Simulation summary

Within transition-state theory on rev-vdW-DF2//r2SCAN+rVV10 (no better than guessing on published processes), the initial uptake of MoCl5 after the inhibitor bis(dimethylamino)dimethylsilane (100 Pa; a layer with a one-molecule gap in each cell wherever it stays) on uncovered TiN(100) compared with amorphous SiO2 having an OH density of 4.1 nm⁻² (at 10 Pa precursor) (remark: this method missed its lab check on sticking probabilities; first steps on ideal surfaces, not a film's selectivity; one patch of a glass that a learned potential made; the slab has a lower form; this approach missed its lab check on selectivity) is found to have a log10 of the uptake rate on TiN(100) over that on SiO2 (250 °C) of 6.9.